With DFT-r2SCAN, we obtain for AgAl5 in P4/mmm a real part of the dielectric function at 633 nm of -37 and an ε2 at 633 nm of 35.

With DFT-r2SCAN, we obtain for AsIn2Se in P4/mmm a volume of 24 Å³ per atom.

With DFT-HSE06, we obtain for Na3SSe3Ta in R3m a theoretical minimum direct energy gap of 3.86 eV, a theoretical band gap including spin-orbit coupling of 3.65 eV and a theoretical direct band gap with SOC of 3.81 eV.

With r2SCAN+rVV10, we obtain for Ba3Al2P4 in C2/c a shear modulus G of 22.6 GPa, an E of 58.8 GPa, a ν of 0.30, a density of 3.94 g cm⁻³, a bulk modulus of 49.3 GPa and a universal elastic anisotropy index of 2.1. As measured, Ba3Al2P4 (orthorhombic) has a density of 4.042 g/cm³ (200 K, X-ray density).

Calculations on K2Ti2Sn2O7 in P-3m1 with DFT-r2SCAN yield an E_hull of 0.0 meV per atom, a cohesive energy of 5.35 eV atom⁻¹, a density of 3.67 g cm⁻³ and a ΔHf (incl. SOC) of -2.462 eV atom⁻¹.

With DFT-r2SCAN, we obtain for Sr3Au7Ge4 in Imm2 an electron occupation of the 5d subshell per gold atom of 9.7, an Au 5d-band center vs. EF (occupied states) of -4.70 eV, an electron occupation of the 4s subshell per germanium atom of 1.6, a Ge 4s-band center vs. EF (occupied states) of -8.53 eV, an electron occupation of the 4p subshell per germanium atom of 3.2 and a Ge 4p-band center vs. EF (occupied states) of -3.19 eV.

Calculations on Ir2NiRh in C2/m with DFT-r2SCAN yield an ε2^inter(3 eV) of 17 and an ε2^inter(5 eV) of 5.5.

With DFT-HSE06, we obtain for SrCaCuS3 in Cmcm a maximum magnitude of the atomic-sphere moment μ(Cu) of 0.39 μ_B and a maximum magnitude of the atomic-sphere moment μ(S) of 0.14 μ_B.

With DFT-r2SCAN, we obtain for Ge2IrRhY2 in Pmc2_1 a main component Vzz of the EFG tensor at Rh of 5.10 ×10²¹ V/m² and an EFG asymmetry parameter η at the Rh site of 0.62.

With DFT-r2SCAN, we obtain for ScPtZn4 in Pmma a R(450 nm) of 55 %, a R(550 nm) of 55 %, a R(633 nm) of 59 % and a R(650 nm) of 59 %.

Calculations on AsBa6P3 in R3 with r2SCAN+rVV10 yield an electron effective mass m* of 0.31 m₀.

Calculations on PtOCl3 in P2/c with r2SCAN+rVV10 yield a NN O–O separation of 1.32 Å, a nearest-neighbour Pt–O distance of 2.02 Å and a nearest-neighbour Pt–Cl distance of 2.28 Å.

Calculations on ScCoNiIn in F-43m with DFT-r2SCAN yield a ΔHf of -0.4 eV atom⁻¹.

With DFT-r2SCAN, we obtain for Fe2NiP in I-4 a 3d-projected local density of states at the Fermi level per eV per iron atom of 0.71, a 3d-projected local density of states at the Fermi level per eV per nickel atom of 0.49 and a 3p-projected local density of states at the Fermi level per eV per phosphorus atom of 0.17.

With DFT-r2SCAN, we obtain for Y5Pt6 in Cmmm a volume of 22 Å³ per atom.

With r2SCAN+U, we obtain for NiPt3O6 in Cmmm a TN of 12 K, a mean-field estimate of the ordering temperature of 17 K, a TCW of -14 K, a total magnon bandwidth W_mag of 5.6 meV, a maximum spin wave speed c_max of 2.4 km s⁻¹ and a spin-wave velocity along the slowest direction of 1.1 km s⁻¹.

With DFT-HSE06, we obtain for K3Zn(NO3)Cl4 in Pnma a theoretical minimum direct energy gap of 5.49 eV and a theoretical band gap including spin-orbit coupling of 5.49 eV.

With DFT-r2SCAN, we obtain for Bi6O12Ru in P-1 an elastic stiffness constant C11 of 133 GPa, an elastic stiffness constant C12 of 51.9 GPa, an elastic stiffness constant C13 of 52.3 GPa, an elastic stiffness constant C22 of 127 GPa, an elastic stiffness constant C23 of 62.3 GPa and an elastic stiffness constant C33 of 146 GPa.

Calculations on Co3Hf4Mn in Pmmm with DFT-r2SCAN yield a manganese site moment of 0.05 μ_B.

Calculations on Al2CrRh4Sc in P4/mmm with DFT-r2SCAN (remark: metallic, and in good metals electrons carry most of the heat) yield an electronic thermal conductivity at 300 K from the Wiedemann–Franz law (PBEsol) of 8.6 W/(m K), a Pugh ratio (K/G) of 2.09, a longitudinal sound velocity of 6.15 km s⁻¹, a shear-wave speed cs of 3.32 km s⁻¹, an average sound speed v_avg of 3.71 km s⁻¹, a Debye temperature of 457 K and a minimal lattice thermal conductivity (k_min) of 1.2 W/(m K).

With DFT-r2SCAN, we obtain for IrRuV in Cmcm a reflectance dip wavelength of 690 nm and a reflectivity at the bottom of the spectral dip of 61 %.

With DFT-r2SCAN, we obtain for YSc2ZrSb2 in I4mm a DOS at EF of 0.79 per eV per atom.

Calculations on Ni9Ta2Zn in P4/mmm with DFT-r2SCAN yield an elastic stiffness constant C11 of 331 GPa, an elastic stiffness constant C12 of 173 GPa, an elastic stiffness constant C13 of 176 GPa, an elastic stiffness constant C33 of 310 GPa, an elastic stiffness constant C44 of 139 GPa and an elastic stiffness constant C66 of 135 GPa.

With DFT-r2SCAN, we obtain for As2O8Rb3Y in P-3m1 a mn* parallel to the (001) plane of 0.45 m₀ and an electron effective mass along the c axis of 0.49 m₀.